Task: estimate the r2SCAN meta-GGA result for the (100) surface of NbNiSi [P4/nmm] (8.8 Å film).
Answer: mean nearest-neighbour distance 2.395 Å, extent of the slab's atomic coordinates along the surface normal 7.387 Å and minimum distance between any two atoms 2.273 Å